Calculations on the (0001) surface plane of Li12Ag6In (R-3) with RPBE (remark: on (0001), O next to Li, H to Ag and Li) yield a DFT-RPBE H2O dissociation barrier relative to the adsorbed molecule of 0.23 eV, a transition-state energy E_TS for dissociative adsorption of H2O with the RPBE functional of -0.299 eV and a final-state energy E_FS for H2O dissociation (adjacent fragments, RPBE) of -1.92 eV. With r²SCAN, we obtain for CaAuGe (Pnma) an incompressibility of 76 GPa. With r²SCAN, we obtain for the (20-1) surface plane of Ag2Zn2Al (C2/c) (remark: on (20−1), C next to Zn, O to Al and Zn) an adsorption energy ΔE_ads of CO2 dissociated into neighboring fragments, calculated with r2SCAN of -0.24 eV. With G0W0@r2SCAN, we obtain for normal spinel MgAl2O4 a computed E_g^QP (G₀W₀) of 8.83 eV. Calculations on NiCdBi (F-43m) with r²SCAN yield a net spin moment of 0.0 μB per atom. With r²SCAN, we obtain for scheelite LiLuF4 a shear modulus of elasticity of 36 GPa and an E of 95 GPa. Calculations on CdBeO2 (I-42d) with r2SCANh yield an average volume per atom of 10 Å³/atom. Calculations on Ag2ZnSiS4 (I-4) with DD-r2SCANH with spin-orbit coupling yield a DD-r2SCANH minimum direct gap minus fundamental gap of 0.16 eV. With GGA-PBEsol, we obtain for VNiB (Pnma) a net spin moment of 0.0 μB per atom. Calculations on Ca7Ti8GeTe8O48 (P312) with HSEsol yield an average volume per atom of 12 Å³/atom. Calculations on ordered Sr0.5Ca0.5O (P4/mmm) with r²SCAN yield a shear modulus of elasticity of 68 GPa and an E of 168 GPa. Calculations on NbBe (Pm-3m) with r2SCAN+rVV10 yield a computed VBM–CBM gap of 0.0 eV.